When an In atom (with a share of the trapped electrons; neighbours O at 2.20, 2.22, 2.30, 2.41 and 2.42 Å; nearest metal In at 2.84 Å; 1.85 Å from the defect) at an O vacancy with one H 2.1 Å away (charge -1; as H on metal; the missing O was bonded to 3 In; the metals nearest to the vacant site are In at 1.6 Å, In at 1.8 Å, In at 2.1 Å, In at 3.6 Å and In at 3.8 Å) in amorphous In2O3 is calculated with LAK on r2SCAN geometries (remark: such values missed their lab check, which had only other elements; a learned potential made the glass; it may ionize in a larger cell; metals trap two of the electrons, and in HSE06 such forms are almost never as stable as charge +1), the C_Q(¹¹⁵In) is -312 MHz and the quadrupolar asymmetry parameter η_Q is 0.37. When the reaction Si2H6* → SiH3SiH2* + H* on Ru(0001) precovered with 11.8 F per nm² (1.02 nm² cell) is calculated with RPBE//rev-vdW-DF2 (remark: the barrier may be too high, as the path starts above the reactants' lowest state; any barrier to entering the layer is left out; an earlier saddle may be higher), the transition-state energy referenced to the vapour-phase reactant is 0.65 eV. We ran r2SCAN+rVV10 on the reaction OH(surface) + 1/2 F2(g) → F(surface) + 1/2 O2(g) + 1/2 H2(g) on MgO(111) (hydroxylated, initial bridging OH: 13.1 nm⁻², OH replaced by F: 6.6 nm⁻²) (cell area 0.92 nm²) (remark: not checked against measurements) and found that its average reaction energy from zero to this coverage is -1.16 eV. We ran DFT-r2SCAN on the C40 VSi2(0001) / 4 atomic planes of hcp Ru(0001) / C40 VSi2(0001) junction (bottom layer first, 1, 3 and 1 surface cells matched in that order, strain at most 2.2%, close-packed rows parallel) (remark: an idealized interface) and found that its net charge per unit area of the bottom VSi₂ from Bader analysis is 5.0 e/nm² and its Bader charge per area on the Ru (positive = electron loss) is -10.0 e/nm². When a substrate-free layer, 1.24 nm thick, parallel to the (111) plane of TiSi₂ (titanium disilicide) [Fddd] (a < b < c setting, 20 atomic layers, Si-terminated on both faces with the cut 0.28 Å above the next Si layer, ordered N adlayer of 4.4 atoms/nm² on the top face, 300 K, current along [101̄]) is calculated with PBEsol on rescaled r2SCAN geometries (remark: not checked against measurements; for the clean film: partly reconstructed from the ideal cut), the fraction of the adsorbate-free film's ballistic conductance along the same lattice direction is 0.894. When an In atom (bonded to 5 O at 2.10 to 2.21 Å) (the lower in coupling of 2 such) in amorphous In-Ga-Zn oxide (In:Ga:Zn = 10:1:1) (defect-free, quenched sample 7) is calculated with LAK on r2SCAN geometries (remark: such values missed their lab check, which had only other elements; a learned potential made the glass; the sign means little, as η is near 1), the C_Q(¹¹⁵In) is -150 MHz. We ran DFT-r2SCAN on Mg-substituted SiGe (F-43m, 3.12% Mg occupancy on the Si site, 7.3×10²⁰ cm⁻³) (ordered alloy, periodically repeated neutral dopants, lattice constants fixed at the undoped r2SCAN values, no SOC) (remark: the same calculation in HSE06 missed its lab check) and found that its calculated ΔE_g (undoped host, same hole density, jellium background) is 0.032 eV, its m*_h,opt of the undoped host at matched carrier density with jellium compensation is 0.349 m₀ and its unscreened free-carrier plasma energy of the dopant-free host under p-type jellium doping to the same carrier concentration is 2.41 eV. When an O atom (bonded to 3 Ga; 1.69 Å from the defect) at an O vacancy (charge +2; the missing O was bonded to 2 Ga and 1 Zn; nearest metals Ga at 1.6 Å, Ga at 2.4 Å, Zn at 2.8 Å, Ga at 3.4 Å and Ga at 3.6 Å) in amorphous Ga-Zn mixed oxide with a molar Ga-to-Zn ratio of 5:1 is calculated with DFT-r2SCAN (remark: not checked against measurements; a learned potential made the glass; without the cell's charged background, about 0.2 eV higher per unit of positive charge; with the core hole its sign may differ), the initial-state O 1s binding energy relative to the average for oxygen in the defect-free film is 0.38 eV and the initial-state O 1s core-level binding energy shift relative to the same atom in the defect-free structure is 0.41 eV. When a Zn-on-Ga antisite neighboring Hf incorporated on the In sublattice in InGaZnO₄ (IGZO) [P2/m] (Ga and Zn ordered in rows, charge +1, spin 1/2, on the In site with 6 O at a mean 2.19 Å, about Cs symmetry, nucleus: Zn with 5 O at 1.96 to 2.20 Å, 2.05 Å from the atom with the most spin, mean of 2 alike) is calculated with DFT-HSE06 (remark: the isotropic part lacks core polarization), the principal component of A(⁶⁷Zn) with the smallest absolute value is -10.8 MHz, the ⁶⁷Zn HFC tensor eigenvalue of intermediate magnitude is -11.3 MHz and the principal component of A(⁶⁷Zn) with the largest absolute value is -12.6 MHz. We ran r2SCAN+rVV10 on a near-interfacial O-DB (backed by 2 Hf, H added) in the amorphous HfO₂/1L-WS₂ stack (1.2 Å into the a-HfO₂ from interface 2) (remark: one site in one model; this method missed its lab check) and found that its r(O-H) at charge 0 is 0.965 Å, its harmonic ν(O-H) at charge state 0 is 3751 cm-1, its anharmonic O-H stretch LVM frequency, charge state 0 is 3572 cm-1, its harmonic O–deuterium stretch wavenumber, q = 0 is 2730 cm-1 and its anharmonic ν(O-D), q = 0 is 2635 cm-1. We ran HSE06 on r2SCAN geometries on an O atom (bonded to 1 In and 3 Zn; 3.67 Å from the defect) at interstitial H (charge +1; as a hydroxyl; nearest metals Zn at 2.2 Å, Zn at 2.3 Å, Zn at 2.5 Å, Zn at 2.8 Å and Zn at 2.9 Å) in amorphous In-Zn mixed oxide with a molar In-to-Zn ratio of 1:5 (remark: such values missed their lab check; a learned potential made the glass) and found that its ¹⁷O quadrupole coupling constant (C_Q) is 2.07 MHz. We ran DFT-HSE06 on interstitial H near the interface of HfO2 on GaN(0001) (1.2 Å into the GaN from interface 1, the Ga face, (0001), of GaN against HfO2, bonded to 1 N at charge +1, bonded to 1 Ga + 1 Hf at charge -1) (remark: one site in one model; a metastable level; includes a wider rearrangement of the stack; the H stays a proton, with its electrons on the stack's own atoms; its depth differs with its charge; this method missed its lab check) and found that its defect transition level (0/-1) above E_V of GaN is 1.24 eV, its conduction band minimum of GaN minus the (0/-1) charge transition level is 1.97 eV, its 0/-1 trap level above the valence band edge of amorphous HfO₂ is 2.30 eV and its (0/-1) charge transition level below the CBM of amorphous HfO₂ is 3.25 eV.